crystal, symmetry, method, result
rhombohedral As2LaY, "R-3m, No. 166", r2SCAN+rVV10, ε2^inter(3 eV) 9.2; ε2^inter(5 eV) 8.9
orthorhombic AlC3Y3, "Pmma, No. 51", r2SCAN+rVV10, ε2^inter(3 eV) 8.4; ε2^inter(5 eV) 5.8
CaZr2N3, Immm, r²SCAN, ε2^inter(0.5 eV) 9.6; ε2^inter(0.75 eV) 6.3; ε2^inter(1 eV) 6.0; ε2^inter(1.25 eV) 6.2; ε2^inter(1.5 eV) 6.4; ε2^inter(2 eV) 3.4
hexagonal Au6Ge3La2, "P-62m, No. 189", r²SCAN, ε2^inter(0.5 eV) 82; ε2^inter(0.75 eV) 55; ε2^inter(1 eV) 35; ε2^inter(1.25 eV) 30; ε2^inter(1.5 eV) 21; ε2^inter(2 eV) 15
tetragonal Ca5MgZn, "P4/mmm, No. 123", r²SCAN, ε2^inter(0.5 eV) 66; ε2^inter(0.75 eV) 35; ε2^inter(1 eV) 29; ε2^inter(1.25 eV) 24; ε2^inter(1.5 eV) 15; ε2^inter(2 eV) 6.3
CaYAuZn, F-43m, r²SCAN, ε2^inter(3 eV) 10; ε2^inter(5 eV) 5.9
monoclinic Mo4Nb3Ti4, "C2/m, No. 12", r²SCAN, ε2^inter(3 eV) 20; ε2^inter(5 eV) 14
3R-calcium disilicide, "R-3m, No. 166", r²SCAN, ε2^inter(0.5 eV) 0.00; ε2^inter(0.75 eV) 0.48; ε2^inter(1 eV) 2.1; ε2^inter(1.25 eV) 3.4; ε2^inter(1.5 eV) 4.3; ε2^inter(2 eV) 7.4
monoclinic Cu3In2Pd4, "C2/m, No. 12", r²SCAN, ε2^inter(3 eV) 7.6; ε2^inter(5 eV) 5.6
tetragonal BaMn2Nd2O7, "I4/mmm, No. 139", r2SCAN+U, ε2^inter(3 eV) 0.76; ε2^inter(5 eV) 1.1
orthorhombic hafnium diarsenide (HfAs2), "Pnma, No. 62", r²SCAN, ε2^inter(0.5 eV) 21; ε2^inter(0.75 eV) 28; ε2^inter(1 eV) 34; ε2^inter(1.25 eV) 28; ε2^inter(1.5 eV) 22; ε2^inter(2 eV) 19
orthorhombic Cu3GeS4, "Pmn21, No. 31", r²SCAN, ε2^inter(0.5 eV) 21; ε2^inter(0.75 eV) 12; ε2^inter(1 eV) 4.8; ε2^inter(1.25 eV) 1.2; ε2^inter(1.5 eV) 0.66; ε2^inter(2 eV) 0.70
monoclinic C4Ca2LaRu, "C2/m, No. 12", r²SCAN, ε2^inter(0.5 eV) 17; ε2^inter(0.75 eV) 11; ε2^inter(1 eV) 12; ε2^inter(1.25 eV) 11; ε2^inter(1.5 eV) 9.8; ε2^inter(2 eV) 10
hexagonal C2GeMo4Zn, "P-6m2, No. 187", r²SCAN, ε2^inter(3 eV) 18; ε2^inter(5 eV) 10
tetragonal Li4Pt, "I4/m, No. 87", r²SCAN, ε2^inter(3 eV) 5.7; ε2^inter(5 eV) 2.7
Y2GaSnGe, Pmmn, r²SCAN, ε2^inter(0.5 eV) 41; ε2^inter(0.75 eV) 34; ε2^inter(1 eV) 28; ε2^inter(1.25 eV) 29; ε2^inter(1.5 eV) 23; ε2^inter(2 eV) 17
orthorhombic Cu2RhSc6, "Immm, No. 71", r²SCAN, ε2^inter(3 eV) 10; ε2^inter(5 eV) 6.8
monoclinic Cu2SnSr2, "C2/c, No. 15", r²SCAN, ε2^inter(0.5 eV) 37; ε2^inter(0.75 eV) 44; ε2^inter(1 eV) 42; ε2^inter(1.25 eV) 33; ε2^inter(1.5 eV) 24; ε2^inter(2 eV) 16
monoclinic F7Fr2Hg2, "C2/m, No. 12", r²SCAN, ε2^inter(0.5 eV) 0.00; ε2^inter(0.75 eV) 0.16; ε2^inter(1 eV) 1.7; ε2^inter(1.25 eV) 0.08; ε2^inter(1.5 eV) 0.34; ε2^inter(2 eV) 0.16
hexagonal Ir2Sc, "P63/mmc, No. 194", r²SCAN, ε2^inter(0.5 eV) 75; ε2^inter(0.75 eV) 82; ε2^inter(1 eV) 56; ε2^inter(1.25 eV) 46; ε2^inter(1.5 eV) 39; ε2^inter(2 eV) 44
hexagonal GaMgPr, "P-62m, No. 189", r²SCAN, ε2^inter(0.5 eV) 25; ε2^inter(0.75 eV) 44; ε2^inter(1 eV) 41; ε2^inter(1.25 eV) 40; ε2^inter(1.5 eV) 31; ε2^inter(2 eV) 27
Hf2TiPd, P4/mmm, r²SCAN, ε2^inter(0.5 eV) 77; ε2^inter(0.75 eV) 49; ε2^inter(1 eV) 33; ε2^inter(1.25 eV) 35; ε2^inter(1.5 eV) 31; ε2^inter(2 eV) 19
tetragonal Ca7N2Sb3, "I4/mmm, No. 139", r2SCAN+rVV10, ε2^inter(3 eV) 5.1; ε2^inter(5 eV) 11
MnP-type tungsten monophosphide, -, r²SCAN, ε2^inter(3 eV) 16; ε2^inter(5 eV) 13
tetragonal NbSnY, "P4/nmm, No. 129", r²SCAN, ε2^inter(0.5 eV) 17; ε2^inter(0.75 eV) 15; ε2^inter(1 eV) 17; ε2^inter(1.25 eV) 21; ε2^inter(1.5 eV) 25; ε2^inter(2 eV) 18
Ti4ON, I41md, r²SCAN, ε2^inter(3 eV) 13; ε2^inter(5 eV) 7.9
tetragonal Cs2KO7Pa2, "I4/mmm, No. 139", r²SCAN, ε2^inter(3 eV) 0.06; ε2^inter(5 eV) 2.5
orthorhombic Rh3SiZn2, "Cmmm, No. 65", r²SCAN, ε2^inter(0.5 eV) 22; ε2^inter(0.75 eV) 18; ε2^inter(1 eV) 18; ε2^inter(1.25 eV) 20; ε2^inter(1.5 eV) 19; ε2^inter(2 eV) 18
tetragonal AsCaZr, "P4/nmm, No. 129", r²SCAN, ε2^inter(0.5 eV) 0.35; ε2^inter(0.75 eV) 4.9; ε2^inter(1 eV) 11; ε2^inter(1.25 eV) 11; ε2^inter(1.5 eV) 15; ε2^inter(2 eV) 11
trigonal Bi2Li3Pr, "P-3m1, No. 164", r²SCAN, ε2^inter(3 eV) 14; ε2^inter(5 eV) 9.0
tetragonal NSnSr, "P4/nmm, No. 129", r²SCAN, ε2^inter(3 eV) 5.7; ε2^inter(5 eV) 7.3
orthorhombic In2Pt2RhSnY3, "Amm2, No. 38", r²SCAN, ε2^inter(3 eV) 14; ε2^inter(5 eV) 8.5